Simulation summary

* PtCoO$_2$ (platinum cobaltate) in R-3m, rhombohedral, delafossite structure, in shear on (0001) along [01-10], other stresses relaxed: RPBE true shear stress at a shear strain of 36.8% 24.7 GPa, true shear stress at a shear strain of 38.5% 13.1 GPa
* a free-standing (-201) film of 6 cation layers cut from θ (C2/m) Al2O3, indexed on a 11.8 × 2.9 × 5.6 Å cell, 2×1 cell, with 2 HF taken up on each face per 41 Å² cell: one-shot HSE06 on r²SCAN+rVV10 orbitals and geometries (remark: not checked against measurements; sensitive to the arrangement of H; the k-mesh can miss a band edge) mean IE of the two faces 7.37 eV, E$_{ea}$ averaged over the two sides 1.24 eV, calculated electronic band gap (counting any surface states) 6.1 eV
* amorphous InGaZnO$_4$ slab bearing 6.9 OH per square nanometer of surface, band of the bend of OH bonded to Ga (the lower in wavenumber of 2 such; one mode per cell) at the reacting site after the step O-GaMe2* + H2O → O-GaMe(OH)* + CH4 (earlier: GaMe3 binds at O-H and loses Me as CH4), simulation cell of 1.2 nm²: rev-vdW-DF2 (remark: such values missed their lab check in r2SCAN+rVV10; one small patch, and a learned potential made the glass; the product may have lower forms) wave number (harmonic) 841 1/cm
* a-In-Zn-O (cation ratio In:Zn = 1:2), Zn atom (bonded to 4 O; 3.99 Å from the defect) at an O vacancy with one H 2.6 Å away (charge -1; as H on metal; the missing O was bonded to 2 In and 1 Zn; the metals nearest to the vacant site are Zn at 1.7 Å, In at 1.7 Å, In at 1.9 Å, In at 3.2 Å and Zn at 3.7 Å): r2SCAN (remark: such values missed their lab check; a learned potential made the glass; metals trap two of the electrons, and in HSE06 such forms are almost never as stable as charge +1) QCC C_Q for Zn-67 18.2 MHz, quadrupole asymmetry parameter η 0.18
* ordered Hf$_{0.5}$Zr$_{0.5}$O$_2$ in Pc, monoclinic, complex of Hf-site W and an O vacancy, polar orthorhombic phase, Hf and Zr in alternate (001) planes, charge +1, spin 1/2, on the O site with 2 Hf and 2 Zr at a mean 2.19 Å, about C1 symmetry, nucleus: Zr with 6 O at 2.06 to 2.23 Å, 3.41 Å from the atom with the most spin: DD-PBE0 on HSE06 geometries net unpaired spin inside the atomic Voronoi polyhedron -0.026 electrons
* initially clean W(110) with 1.2 O atoms added per nm², recoil ejection of WO from the surface, outward normal recoil on the WO moiety as a whole, bridging ligands shared with neighbours included, surface coordination 10 W-W/2 O-W, W 1.16 Å down from the highest atom, 0.85 nm² surface cell, 0 K, 11.56 eV, one trajectory: r²SCAN molecular dynamics off-normal flight angle at the point of W escape 45 deg, kinetic energy of W parallel to the surface at the moment of escape 0.18 eV, E$_k$(slab) when the W gets clear of the surface 0.78 eV, maximum atomic displacement in the slab as the W atom clears the surface 0.62 Å
* zinc-blende Si$_{0.5}$Ge$_{0.5}$, interstitial Co atom, an ordered alloy, charge 0, spin 3/2, about Td symmetry, nucleus: Co with 4 Si at 2.44 to 2.45 Å and 6 Ge at 2.80 to 2.81 Å, part of the defect and with the most spin: PBEsol on HSE06 geometries (remark: not a gapped ground state in this method) net unpaired spin inside the atomic Voronoi polyhedron 1.507 electrons
* bare Ta(110), C atom (in C6H14NSi; bonded to H, N and 2 C; one of 2 alike) of reacted SiH3(NiPr2) (split into C6H14NSi (on Ta) and 3 × H (on Ta)), coverage 0.81 per nm²: r²SCAN on r²SCAN+rVV10 geometries (remark: other products may be lower) ground-state partial charge on C from Bader analysis 0.40 e